Compound  Functional  Remark  Result  experimental value
LaNi3 on ZnO(0001)  r2SCAN with HSE06 band edges  this method failed its lab check  φ_Bn -0.52 eV; φ_Bp 3.02 eV  -
Ge(111) covered by VNi2Ga  r2SCAN with HSE06 band edges  this method failed its lab check  φ_Bn 0.65 eV; φ_Bp 0.00 eV  -
CuAu(101) on top of corundum-structured Al2O3(11−20)  r2SCAN+rVV10 with HSE06 band edges  -  φ_Bn 3.51 eV  -
amorphous Dy0.6Al0.4O1.5/1L-WS2 insulator-semiconductor interface  r2SCAN with hybrid band edges  a learned potential made the glass; this method failed its lab check; 4f levels left out  conduction band offset E_c(Dy0.6Al0.4O1.5) − E_c(WS2) 2.93 eV; valence band offset E_v(WS2) − E_v(Dy0.6Al0.4O1.5) 1.237 eV  -
Cu(100)/GaAs(100) contact  r2SCAN+rVV10 with HSE06 band edges  this method failed a lab check: a barrier's change between two metals on one substrate  φ_Bn 1.03 eV; φ_Bp 0.27 eV  Cu on GaAs: Schottky barrier for electrons 0.82 eV (300 K, n-type, vacuum-cleaved surface, photoelectric), Schottky barrier for holes 0.45 eV (single crystal, (100) face, p-type, I-V)
InP(001) covered by Ni  r2SCAN with HSE06 band edges  this method failed a lab check: a barrier's change between two contacts on one III–V crystal; this method failed a lab check: a barrier's change between two nitrides or other such compounds on Si or Ge  φ_Bn 0.31 eV; φ_Bp 1.03 eV  Ni on InP: Schottky barrier for electrons 0.32 eV (300 K, n-type; average where reported values spread), Schottky barrier for holes 0.9 eV ((100) face, 300 K, p-type, chemically etched surface, I-V)
AlGaN2(0001) covered by Sc3RuC4  r2SCAN with HSE06 band edges  this method failed its lab check  φ_Bn 0.17 eV; φ_Bp 4.01 eV  -
InGaAs2(110) covered by La  r2SCAN with HSE06 band edges  this method failed a lab check: a barrier's change between two contacts on one III–V crystal; this method failed a lab check: a barrier's change between two nitrides or other such compounds on Si or Ge  φ_Bn 0.15 eV; φ_Bp 0.37 eV  -